{"formula": "CsK2RbAu2P2", "sg": "Pm", "case": "+1% biaxial strain in the (001) plane", "xc": "TASK", "calculated Eg^dir [eV]": 1.845}
{"formula": "Ba2HfS4", "sg": "I4/mmm", "xc": "PBE0", "calculated Eg^dir [eV]": 2.464}
{"formula": "15R-zinc sulfide", "sg": "R3m, No. 160", "case": "+3.6% [11-20] uniaxial strain", "xc": "evGW0@r²SCAN", "calculated Eg^dir [eV]": 3.648, "experiment": "unstrained ZnS (sphalerite, F-43m): band gap 3.54 eV (298 K)"}
{"formula": "NaAgCdSnS4", "sg": "I-4, No. 82", "xc": "DD-r²SCANH+SOC", "calculated Eg^dir [eV]": 2.539}
{"formula": "Be2Zn3Se3TeS", "sg": "Cm, No. 8", "xc": "HSE06 hybrid DFT", "calculated Eg^dir [eV]": 2.985}
{"formula": "beta-gallium oxide", "sg": "C2/m, No. 12", "xc": "DFT (PBEsol)", "calculated Eg^dir [eV]": 2.242, "experiment": "smallest direct gap 4.9 eV (β, ARPES)"}
{"formula": "KNa4CuO2Se", "sg": "P4/mmm, No. 123", "xc": "WC", "calculated Eg^dir [eV]": 1.556}
{"formula": "Ba2ZrPbO6", "sg": "Fm-3m, No. 225", "case": "+1% [111] uniaxial strain", "xc": "HSE06 hybrid DFT", "calculated Eg^dir [eV]": 3.838}